First-principles data

α-cristobalite SiO2(101) with 4.9 single silanols per nm², reaction O-Co(C5H5)* + MeOH → O-Co(OMe)* + CpH (co-reactant's ligand exchange; following O-H* + CoCp2 → O-Co(C5H5)* + CpH; the grafted Co is bonded to one O and one OH of the surface), 1.63 nm² cell; transition-state theory on HSE06-D3(BJ)//r²SCAN+rVV10 (remark: r2SCAN+rVV10 missed its lab check on barriers; a spin crossing wasn't calculated; the products lie above the transition state; the reference surface isn't in its lowest form; the reference surface relaxed to a lower form); log10 r (r in s⁻¹ per free site), from the gas phase at 1 Torr and 100 °C: -0.3; log10 r (r in s⁻¹ per free site), from the gas phase at 1 Torr and 200 °C: -0.2; log10 r (r in s⁻¹ per free site), from the gas phase at 1 Torr and 300 °C: 0.0; log10 r (r in s⁻¹ per free site), from the gas phase at 1 Torr and 400 °C: 0.1
a-Si2N2O slab carrying 1.7 NH2, 3.4 OH and 3.4 NH per nm² of surface, etch step (*NH)2(*O)Si(OH) + HCl(g) → (*NH)2(*O)SiCl + H2O(g) (HCl replacing OH), Si site with initial bond lengths Si-O 1.62, 1.66 Å and Si-N 1.70, 1.73 Å, breaking the 1.62 Å bond, 1.18 nm² cell; transition-state theory on RPBE//r²SCAN+rVV10 (remark: r2SCAN+rVV10 missed its lab check on barriers; its edge-sharing tetrahedra may be unusually reactive; one patch of a glass that a learned potential made; one site of one small amorphous model; the surface is metastable, as it has a lower form); log₁₀ of the barrier-crossing rate (s⁻¹ per free site) from the gas phase at 250 °C and 1 Torr: -11.7; log₁₀ of the barrier-crossing rate (s⁻¹ per free site) from the gas phase at 600 °C and 1 Torr: -5.8
otherwise H-saturated Ge(001)(2×1), reaction SiF4(g) → SiF3* + F* (dissociative adsorption) at the two atoms of one dimer (bare Ge and bare Ge), surface cell area 2.56 nm²; transition-state theory on RPBE//r²SCAN+rVV10 (remark: r2SCAN+rVV10 missed its lab check on barriers); log10 r (r in s⁻¹ per free site), from the gas phase at 1 Torr and 300 °C: -7.1; log10 r (r in s⁻¹ per free site), from the gas phase at 1 Torr and 400 °C: -5.8; log10 r (r in s⁻¹ per free site), from the gas phase at 1 Torr and 500 °C: -4.7
a-Al2O3 surface, F surface density 7.2 nm⁻², ligand transfer F* + GeCl4 → Cl* + GeFCl3, which hands Cl to a top Al atom (originally bonded to 2 O and 2 F), surface unit cell of 1.11 nm²; transition-state theory on rev-vdW-DF2//r²SCAN+rVV10 (remark: r2SCAN+rVV10 missed its lab check on barriers; a lower path may exist; one patch of a glass that a learned potential made; the surface is metastable, as it has a lower form); log10 r (r in s⁻¹ per free site) from the gas phase at 1 Torr, 150 °C: -4.3; log10 r (r in s⁻¹ per free site) from the gas phase at 1 Torr, 250 °C: -3.3; log10 r (r in s⁻¹ per free site) from the gas phase at 1 Torr, 350 °C: -2.7; log10(k/s⁻¹) from the adsorbed state at 150 °C: 1.7; log10(k/s⁻¹) from the adsorbed state at 250 °C: 3.6; log10(k/s⁻¹) from the adsorbed state at 350 °C: 4.9
hydroxylated bixbyite In2O3(111) surface with a bridging OH density of 3.4 nm⁻², reaction O-SnI3* + H2O → O-SnI2(OH)* + HI (co-reactant's ligand exchange; following O-H* + SnI4 → O-SnI3* + HI; the grafted Sn is bonded to one O and one OH of the surface), surface cell area 1.78 nm²; transition-state theory on RPBE//r²SCAN+rVV10 (remark: r2SCAN+rVV10 missed its lab check on barriers; a higher saddle may lie on the way; a lower path may exist; the barrier may be largely the molecule's release from another site); log10 r (r in s⁻¹ per free site), from the gas phase at 1 Torr and 200 °C: -7.0; log10 r (r in s⁻¹ per free site), from the gas phase at 1 Torr and 300 °C: -5.3; log10 r (r in s⁻¹ per free site), from the gas phase at 1 Torr and 400 °C: -4.1; log10(k/s⁻¹) from the adsorbed state at 100 °C: -3.6; log10(k/s⁻¹) from the adsorbed state at 200 °C: 0.0; log10(k/s⁻¹) from the adsorbed state at 300 °C: 2.3
hydroxylated monoclinic ZrO2(-111), with 4.5 bridging OH per nm², reaction O-Zr(OMe)3* + H2O → O-Zr(OH)(OMe)2* + MeOH (co-reactant's ligand exchange; following O-H* + Zr(OMe)4 → O-Zr(OMe)3* + MeOH; the grafted Zr is bonded to two O of the surface), 1.33 nm² cell; transition-state theory on HSE06-D3(BJ)//r²SCAN+rVV10 (remark: r2SCAN+rVV10 missed its lab check on barriers; a higher saddle may lie on the way; the barrier may be largely the molecule's release from another site; the products lie above the transition state); log10 of the barrier-crossing rate in s⁻¹ per vacant site from the gas phase at 300 °C and 1 Torr: 3.3; log10 of the barrier-crossing rate in s⁻¹ per vacant site from the gas phase at 400 °C and 1 Torr: 3.1; log10(k/s⁻¹) from the adsorbed state at 100 °C: 1.2; log10(k/s⁻¹) from the adsorbed state at 200 °C: 3.6; log10(k/s⁻¹) from the adsorbed state at 300 °C: 5.2; log10(k/s⁻¹) from the adsorbed state at 400 °C: 6.3
β-Si3N4(0001) with 6.0 × 10¹⁴ NH2/cm² and 6.0 × 10¹⁴ NH/cm², etch step (*N)2(*NH)Si(OCH3) + H2O(g) → (*N)2(*NH)Si(OH) + CH3OH(g) (H2O replacing OCH3), 1.50 nm² supercell; transition-state theory on HSE06-D3(BJ)//r²SCAN+rVV10 (remark: r2SCAN+rVV10 missed its lab check on barriers; a lower path may exist); log₁₀ of the barrier-crossing rate (s⁻¹ per free site) from the gas phase at 25 °C and 1 Torr: -33.5; log₁₀ of the barrier-crossing rate (s⁻¹ per free site) from the gas phase at 250 °C and 1 Torr: -18.4; log₁₀ of the barrier-crossing rate (s⁻¹ per free site) from the gas phase at 600 °C and 1 Torr: -10.3; log10(k/s⁻¹) for barrier crossing from the adsorbed state at 25 °C: -30.1; log10(k/s⁻¹) for barrier crossing from the adsorbed state at 250 °C: -12.1; log10(k/s⁻¹) for barrier crossing from the adsorbed state at 600 °C: -2.5
clean Ge(001)-2×1, reaction Si3H8(g) → SiH(SiH3)2* + H* (dissociative adsorption; SiH(SiH3)2 goes to the Sn atom and H to the Ge atom) at neighbouring atoms of two dimers in one row (bare Ge and bare Sn), 2.56 nm² cell; transition-state theory on RPBE//r²SCAN+rVV10 (remark: r2SCAN+rVV10 missed its lab check on barriers; a state with two lone dangling bonds may have a lower, spin-polarized form); log10 r (r in s⁻¹ per free site), from the gas phase at 1 Torr and 300 °C: -7.4; log10 r (r in s⁻¹ per free site), from the gas phase at 1 Torr and 400 °C: -6.2; log10 r (r in s⁻¹ per free site), from the gas phase at 1 Torr and 500 °C: -5.3
otherwise hydrogen-covered silicon (001)-(2×1) surface with SB steps in the rebonded configuration, reaction SiH3CH3(g) → SiH3* + CH3* (dissociative adsorption) at the two atoms of the upper terrace's last dimer (bare Si and bare Si), surface cell area 4.73 nm²; transition-state theory on r²SCAN+rVV10 (remark: this method missed its lab check on barriers; a bare dimer is flat rather than buckled in some state); log10 r (r in s⁻¹ per free site), from the gas phase at 1 Torr and 400 °C: -5.2; log10 r (r in s⁻¹ per free site), from the gas phase at 1 Torr and 600 °C: -3.6; log10 r (r in s⁻¹ per free site), from the gas phase at 1 Torr and 800 °C: -2.5; log10 r (r in s⁻¹ per free site), from the gas phase at 1 Torr and 1000 °C: -1.8; log10(k/s⁻¹) from the adsorbed state at 400 °C: 3.4; log10(k/s⁻¹) from the adsorbed state at 600 °C: 5.4
LaF3(0001), ligand transfer F* + AlCl(CH3)2 → CH3* + AlFCl(CH3), which hands CH3 to a top La atom (originally bonded to 9 F; already with 1 CH3 in place of as many F), 1.33 nm² cell; transition-state theory on RPBE//r²SCAN+rVV10 (remark: r2SCAN+rVV10 missed its lab check on barriers; a higher saddle may lie on the way; a lower path may exist); log10 r (r in s⁻¹ per free site) from the gas phase at 1 Torr, 350 °C: -14.8; log10(k/s⁻¹) from the adsorbed state at 150 °C: -12.8; log10(k/s⁻¹) from the adsorbed state at 250 °C: -7.9; log10(k/s⁻¹) from the adsorbed state at 350 °C: -4.7
C(100)-(2×1) diamond surface bearing two H per surface dimer, one on each atom, etch step (*C)2(*CH)CH + CH3(g) → (*C)2(*CH)C• + CH4(g) (CH3• taking H), 1.01 nm² supercell; transition-state theory on HSE06-D3(BJ)//r²SCAN+rVV10 (remark: this method missed its lab check on barriers; semilocal DFT tends to lower or remove radicals' barriers); log₁₀ of the barrier-crossing rate (s⁻¹ per free site) from the gas phase at 25 °C and 1 Torr: -1.3; log₁₀ of the barrier-crossing rate (s⁻¹ per free site) from the gas phase at 250 °C and 1 Torr: 0.8; log₁₀ of the barrier-crossing rate (s⁻¹ per free site) from the gas phase at 600 °C and 1 Torr: 2.2; log10(k/s⁻¹) for barrier crossing from the adsorbed state at 25 °C: 4.5
Si0.5Ge0.5(100)(2×1) with two H per dimer (one on each atom), etch step (*Ge)2(*SiH)Ge• + CH3Cl(g) → (*Ge)2(*SiH)GeCl + CH3(g) (the dangling bond taking Cl from CH3Cl), 1.22 nm² supercell; transition-state theory on RPBE//r²SCAN+rVV10 (remark: r2SCAN+rVV10 missed its lab check on barriers; one random arrangement of the alloy; semilocal DFT tends to lower or remove radicals' barriers); log₁₀ of the barrier-crossing rate (s⁻¹ per free site) from the gas phase at 25 °C and 1 Torr: -4.9; log₁₀ of the barrier-crossing rate (s⁻¹ per free site) from the gas phase at 250 °C and 1 Torr: -1.2; log₁₀ of the barrier-crossing rate (s⁻¹ per free site) from the gas phase at 600 °C and 1 Torr: 1.1